With PBEsol + Landauer transport, we obtain for B at the (10-12)[1-210] symmetric tilt grain boundary in hcp Ru (interstitial, 2.92 solute atoms per nm²) (remark: the same calculation in r2SCAN missed its lab check on pure metals' clean boundaries; may not be converged) a specific resistance added to the clean boundary's of 0.003 fΩ m², a specific resistance of 0.547 fΩ m², a mean electron reflection probability of 48.6 % and a Landauer conductance per area of 0.8885 ×10¹⁵ S/m².
With LDA on r²SCAN+rVV10 geometries, we obtain for a slab model of the tetragonal ZrO$_2$ (101) surface (P42/nmc, free-standing, 5 cation layers) (planes indexed using lattice constants 3.6, 3.6, 5.2 Å, after adsorption of 5 H$_2$O on each face of the 45 Å² cell) (remark: the same calculation in r2SCAN+rVV10 missed its lab check) a surface energy (mean of both faces, relative to the crystal and free H2O at 0 K) of -1.0 J/m2 and an energy change from the bare film (per H2O taken up, negative if favorable) of -1.384 eV.
With r²SCAN ΔSCF on r²SCAN+rVV10 geometries, we obtain for a C atom (bonded to 2 H and 2 C; one of 2 alike) of intact adsorbed Mg(EtCp)2 on (101) face of alpha-cristobalite SiO$_2$ carrying 4.9 hydroxyls per square nanometre as single silanols (adsorption density 0.61 nm⁻²) (remark: not checked against measurements) a core-level C 1s binding-energy shift (relative to C bonded to 2 H and 2 C in gaseous Mg(EtCp)2) of -0.90 eV, an initial-state part of the C 1s shift (relative to C bonded to 2 H and 2 C in gaseous Mg(EtCp)2) of -0.32 eV and a final-state (screening) part of the C 1s shift (relative to C bonded to 2 H and 2 C in gaseous Mg(EtCp)2) of -0.58 eV.
Calculations on a free-standing [100] NW (diameter 0.48 nm) of TiN in Fm-3m (8-atom Ti$_4$N$_4$ repeat unit) with RPBE on rescaled r²SCAN geometries yield a density of states at the Fermi level of 0.430 states/(eV atom).
With r²SCAN+rVV10//rev-vdW-DF2, we obtain for the reaction CNH* → NH* + C* on Al-terminated RuAl(100) (remark: not checked against measurements) a reaction energy (each species adsorbed separately) of 0.26 eV.
Calculations on the oxygen vacancy after Cl addition in the near-interface region of Al$_2$O$_3$ (amorphous) on In$_2$O$_3$(001) (bixbyite) (at a depth of 5.2 Å in amorphous Al$_2$O$_3$ from interface 1) with HISS (remark: one site in one model; a nearby site is lower; a lower state of another sort isn't counted; a lower structure may be missing; not checked against measurements) yield a binding energy (positive if bound) relative to a free Cl atom (Fermi level at the VBM of bixbyite In2O3) of 0.57 eV and a binding energy (positive if bound) relative to a free Cl atom (Fermi level at mid-gap of bixbyite In2O3) of 2.35 eV.
With HSE06 on r²SCAN geometries, we obtain for an O atom (bonded to 1 In, 1 Ga and 1 Zn; 2.85 Å from the defect) at interstitial H (charge +1; as a hydroxyl; nearest metals Zn at 2.6 Å, In at 2.6 Å, In at 2.7 Å, Zn at 2.9 Å and Zn at 3.1 Å) in low-density amorphous structure of InGaZnO$_4$ at 5.24 grams per cubic centimetre (remark: such values missed their lab check; a learned potential made the glass) a quadrupole coupling C_Q of ¹⁷O of 5.29 MHz.
Calculations on the gas-phase dissociative ionization e⁻ + SeEtF → SeF⁺ + C2H5 + 2 e⁻ with B2GP-PLYP-D3(BJ)//ωB97X-D3(BJ) (remark: not checked against measurements) yield a thermochemical threshold energy at 0 K of 12.37 eV.
With rev-vdW-DF2, we obtain for the NH$_3$ adlayer on the Si-terminated HfSi(210) surface (b < c < a) (1.07 nm² surface supercell) a work function (0.9 per nm²) of 3.60 eV, a mean Bader charge per adsorbate (0.9 per nm²) of 0.05 e, a work function (1.9 per nm²) of 2.95 eV, a mean Bader charge per adsorbate (1.9 per nm²) of 0.02 e, a work function (2.8 per nm²) of 2.47 eV and a mean Bader charge per adsorbate (2.8 per nm²) of 0.00 e.
With LC-ωPBE-D3(BJ)/SMD//B3LYP-D4, we obtain for the aqueous cleavage of the Ge-O bond of Ge(OH)3-OSiH3 (a cluster model of SiGe's oxide) by F⁻ (3 further explicit waters, etchant at 1 mol/L, associative path) (remark: this method missed its lab check) a Gibbs energy barrier at 25 °C (largest rise from the reactants or any minimum reached first) of 63.3 kJ/mol and a log10 of the Eyring rate per bond in s⁻¹ (25 °C, 1 mol/L of etchant) of 1.7.
With rev-vdW-DF2, we obtain for CH2CH adsorbed on Pt(111) (remark: this method missed its lab check) a formation energy (against CH4(g) and H2(g)) of 1.37 eV.
Calculations on the gas-phase reaction Al(NiPr2)3 → Al(NHiPr)(NiPr2)2 + propene with PBE0-D3(BJ) (remark: not checked against measurements) yield an activation enthalpy at 298 K (one step) of 262.3 kJ/mol and an activation entropy at 298 K and 1 bar (one step) of -7 J/(mol K).
Calculations on the reaction Al-O + H2S → Al-SH + H-O of one molecule with one Al-O bond in amorphous phase of Al$_2$O$_3$ (for one representative 1.82 Å Al–O bond, attacked Al coordinated by 5 O, leaving O by 3 Al, at 118° and 132° to the breaking bond) with r²SCAN+rVV10 (remark: a learned potential made the glass; other bonds change too; includes a lasting rearrangement of the glass) yield a zero-point correction to the energy of the molecule beside the bond before it reacts (relative to the free gas and the empty glass) of 0.19 eV.
Calculations on a surface Mo atom (bonded to O and 10 Mo, and to O of the adsorbate; 1.1 Å below the adsorbate-free surface's top heavy atom) beside intact adsorbed EtCOOH on Mo(110), with half a layer of O in threefold hollows (2×1) (coverage 0.89 per nm²) with RPBE ΔSCF on r²SCAN+rVV10 geometries (remark: its lab check passed, but had no case like this) yield a core-level Mo 3d5/2 binding energy (from the Fermi level, calibrated to one measured line) of 228.15 eV and a core-level Mo 3d5/2 binding-energy shift (relative to the substrate's own line) of 0.25 eV.
Calculations on the reaction GeH4(g) → GeH3* + H* (dissociative adsorption) at two neighbouring rebonded atoms at a step's foot (bare Si and bare Si) on clean Si(001)-2×1 with rebonded SB steps (4.73 nm² cell) with r²SCAN+rVV10 (remark: the steps were kept buckled, though a level form with spins is lower in some methods) yield a zero-point correction to the transition-state energy (relative to the separated reactants) of -0.02 eV.
Calculations on Al$_3$Ta (211) in I4/mmm (outer planes as cut: Al/Ta/Al/Al at depths of 0.0/0.4/0.8/1.3 Å, axes: 3.8 × 3.8 × 8.6 Å) with RPBE//rev-vdW-DF2 (remark: not checked against measurements) yield a surface energy (at mid-range chemical potentials) of 2.0 J/m2.